Computed values

crystal	system	theory	remark	E_a,app (from the gas-phase reactant) [eV]
the reaction chd* → cyclo[CH2CHCHCHCHCH]* + H* on Ir(111) precovered with 1.9 (MeCp) per nm²	1.61 nm² cell, chd: 1,3-cyclohexadiene	r²SCAN+rVV10//rev-vdW-DF2	the same calculation in rev-vdW-DF2 missed its lab check on clean surfaces' barriers; any barrier to entering the layer is left out	-1.96
reaction Ru(EtCp)(dmpd)* → Ru(cyclo[C(CHCH3)CHCHCHCH])(dmpd)* + H* on Ru(0001) precovered with 7.5 CO per nm²	1.59 nm² cell, dmpd: 2,4-dimethylpentadienyl	RPBE//rev-vdW-DF2	any barrier to entering the layer is left out	2.58
H2O2 decomposition (H2O2* → 2 OH*) on Rh(111) predosed with 1.9 EtCp per nm²	surface cell area 1.57 nm²	optB88-vdW//rev-vdW-DF2	the same calculation in rev-vdW-DF2 missed its lab check on clean surfaces' barriers; any barrier to entering the layer is left out; the top lies below the separated reactants or products	-0.75
reaction Mo(CH2CHCH2)Cp(CO)2* → Mo(CH2CHCH2)(CO)2* + (Cp)* on Mo(110) precovered with 1.1 (Cp) per nm²	surface cell area 1.75 nm²	optB88-vdW//rev-vdW-DF2	the same calculation in rev-vdW-DF2 missed its lab check on clean surfaces' barriers; the saddle has no imaginary mode on a rigid slab; a lower path may have been missed; DFT didn't follow the whole path	-2.95